First-principles data

La3GaO6 [Cmc21] by r2SCAN with the gap of HSE06, with independent particles => highest principal refractive index n$_{max}$ (532 nm) 2.00
γ-Mg$_{2}$GeO$_{4}$ by Boltzmann equation in r2SCAN => κ$_{L}$,max/κ$_{L}$,min at 300 K (r2SCAN, BTE) 1.00, κ$_{lat}$ along the lowest-conductivity axis (T = 300 K, BTE, r²SCAN) 34.25 W m⁻¹ K⁻¹, mode-averaged phonon linewidth normalized by frequency at 300 K with the r2SCAN meta-GGA 0.8 %, direction-averaged lattice contribution to the thermal conductivity at 300 K from Boltzmann transport theory at the r2SCAN level 34.25 W m⁻¹ K⁻¹
ScZr$_{3}$N$_{4}$ [No. 166] by G0W0 from r2SCAN => hot-electron lifetime at 2 eV (G0W0) 6.5 fs, electron inelastic mean free path λ at 2 eV in the G0W0 approximation 5.3 nm, electron inelastic mean free path λ at 5 eV in the G0W0 approximation 1.1 nm, τ$_{h}$ at 2 eV (G₀W₀) 6.2 fs, hole IMFP at 2 eV (G0W0) 4.8 nm
ScAuGe [No. 186] by r2SCAN => crystallographic density D$_{x}$ 9.33 g/cc, E$_{hull}$ (compound itself excluded from the hull) -51 meV/atom, cohesive energy 4.56 eV/atom, DOS(E$_{F}$) 0.14 per eV per atom